Computed values

Task: estimate the GGA-PBE result for the (11-20) facet of CuSi2P3 (#156) (7.5 Å thick).
Answer: density of states within about 0.2 eV of the Fermi level 0.495 states/eV per atom

Q: What does r2SCAN meta-GGA give for the neutral V_C defect in YB2C2 (#12) (30 atoms per supercell)?
A: The mean outward shift of the defect site's first shell of neighbours is 0.081 Å and the largest shift of a host atom is 0.587 Å.

Task: estimate the GGA-PBE result for the (110) surface of CoPtAuCu (Pmm2) (8.9 Å film).
Answer: density of states within about 0.2 eV of the Fermi level 0.830 states/eV per atom and largest spin moment on one atom 1.995 μB

Task: estimate the GGA-PBEsol result for a neutral Zr vacancy (site 1 of 2) in Zr4CrN5 (Immm) (30-atom cell).
Answer: density of states within about 0.4 eV of the Fermi level 0.285 states/eV per atom, spin polarisation near the Fermi level 1.73 %, net spin moment of the cell 7.921 μB and largest spin moment on one atom 2.257 μB

Task: estimate the GGA-PBEsol result for the C_N defect (site 1 of 3) in Ga4Al2N3P3 (#156) (11.1% C doping).
Answer: lattice constant a 3.455 Å, lattice constant c 17.55 Å, mean distance from the doped site to its 4 nearest neighbours 2.006 Å and change in volume per atom -0.048 %

Task: estimate the r2SCAN meta-GGA result for the Au_Mg defect (site 2 of 2) in HT-clinoenstatite magnesium metasilicate (on 1 of 8 sublattice sites).
Answer: calculated widest gap near the Fermi level 2.443 eV and calculated gap between filled and empty levels 0.882 eV
Measurements on undoped MgSiO3 (enstatite, Pbca) find a band gap of 8.8 eV (300 K, normal-incidence specular reflectance).

Task: estimate the AM05 result for K4Ta3NbS12 (#160) (remark: doubtful: it includes the strain energy of another functional's geometry).
Answer: energy of mixing from KNbS3 and KTaS3 in the R3m structure -0.243 meV/atom

Q: What does GGA-PBEsol give for Ti3Co2PtGeSi2 (#38)?
A: The density is 7.994 g/cm³, the mean distance to the nearest neighbour is 2.397 Å, the lattice constant a is 3.771 Å, the lattice constant b is 10.38 Å, the lattice constant c is 6.215 Å and the mean distance from Co to its 12 nearest neighbours is 2.661 Å.

Task: estimate the DFT-LDA result for the As_Se defect (site 2 of 5) in Mo4S3Se5 (#6) (20% As doping).
Answer: calculated gap between filled and empty levels 0.000 eV

Q: What does SevenNet-0 (machine-learned potential) give for Al3GaP3As (Cm)?
A: The volume is 21.5 Å³/atom.

Q: What does GGA-PBEsol give for the As_Bi defect (site 2 of 2) in ZnBi2SnO6 (#146) (on 1 of 8 sublattice sites)?
A: The calculated widest gap near the Fermi level is 2.982 eV and the calculated gap between filled and empty levels is 2.982 eV.

Task: estimate the GGA-PBE result for Hg substituting for Li (site 2 of 2) in Li2TaNbO6 (R3) (1 in 8).
Answer: lattice constant a 5.285 Å, lattice constant c 13.98 Å, mean distance from the doped site to its 6 nearest neighbours 2.515 Å and change in volume per atom 3.858 %

Task: estimate the MACE-MPA-0 (machine-learned potential) result for vacancy-ordered double perovskite rubidium hexachlorostannate (#225).
Answer: formation energy -1.62 eV/atom
Measurements on it find a formation enthalpy of -1529 kJ/mol (single crystal, 298 K).

Task: estimate the r2SCAN meta-GGA result for the neutral V_C defect in Hf2CN (#166) (pure-element reservoirs, 28-atom supercell).
Answer: formation energy 2.57 eV

Q: What does GGA-PBE give for the neutral V_O defect (site 5 of 5) in TaNbO5 (#6) (28 atoms per supercell)?
A: The mean outward shift of the defect site's first shell of neighbours is 0.313 Å and the largest shift of a host atom is 0.372 Å.

Task: estimate the PBE+D3(BJ) result for the Cl_Te defect (site 2 of 6) in InSb3Te6 (#160) (on 1 of 24 sublattice sites).
Answer: substitution energy -0.52 eV

Task: estimate the rSCAN result for a neutral Ag-on-Cu antisite in AgCuNiAl (F-43m) (32-atom cell).
Answer: density of states within about 0.4 eV of the Fermi level 0.387 states/eV per atom

Task: estimate the SevenNet-0 (machine-learned potential) result for Pb2HfZrO6 (#160).
Answer: shear modulus (Hill average) 51.17 GPa, Young's modulus (Hill average) 134.6 GPa, elastic constant C11 219.2 GPa, elastic constant C12 93.45 GPa, elastic constant C13 74.71 GPa and elastic constant C33 176.0 GPa

Task: estimate the WC result for CrPtTe2 (#164).
Answer: net magnetic moment 0.82 μB/atom

Task: estimate the PBE+D3(BJ) result for the In_Mo defect (site 3 of 3) in WMo3S8 (#25) (on 1 of 6 sublattice sites).
Answer: lattice constant a 3.224 Å, lattice constant b 11.94 Å, lattice constant c 5.585 Å, mean distance from the doped site to its 6 nearest neighbours 2.541 Å and change in volume per atom 3.525 %

Task: estimate the GGA-PBE result for the Ir_Pt defect (next to 4 Co and 8 Cu) in Co3Pt2Cu3 (#115) (12.5% Ir doping).
Answer: lattice constant a 3.705 Å, lattice constant c 7.354 Å, mean distance from the doped site to its 12 nearest neighbours 2.610 Å and change in volume per atom -0.211 %

Q: What does GGA-PBEsol give for the Cu_Au defect in gold (Au) (#225) (on 1 of 27 sublattice sites) (remark: doubtful)?
A: The substitution energy is -0.04 eV.

Task: estimate the SevenNet-l3i5 (machine-learned potential) result for the Ge_P defect in KH2PO3Te (#8) (on 1 of 4 sublattice sites).
Answer: substitution energy 0.71 eV

Task: estimate the GGA-PBE result for the (100) facet of alpha-arsenic telluride (7.0 Å thick).
Answer: mean distance to the nearest neighbour 2.737 Å, distance between the film's outermost nuclei 6.104 Å and shortest distance between two atoms 2.656 Å